First-principles data

a 2-atom Au cluster on monolayer h-BN, unreacted with the surface by rev-vdW-DF2 (remark: the same calculation in r2SCAN+rVV10 missed its lab check) -> energy of the heaped or upright form less the flat-lying form -0.60 eV
reaction Co(CH2CHCH2)(CO)3(g) + SiH3CH3(g) → CoSi(s) + C2H4(g) + C2H2(g) + 3 CO(g) + 5/2 H2(g) by ωB97M-V with measured sublimation enthalpies and rev-vdW-DF2's formation energy of the solid (remark: this method missed its lab check) -> ΔH_rxn(298 K) 1.68 eV
gaseous n-C3F7I, name: heptafluoro-1-iodopropane by ωB97X-D3(BJ) -> zero point energy (ZPE) 1.066 eV
clean TiN (100) facet, reaction Ru(EtCp)(dmpd) → C14H19Ru* + H* (by C-H scission, with the H going to the surface's N; Ru(EtCp)(dmpd) = (2,4-dimethylpentadienyl)(ethylcyclopentadienyl)ruthenium), slab cell with a surface area of 1.16 nm² by r2SCAN+rVV10 -> final-state (FS) bond length of the new H–N bond 1.04 Å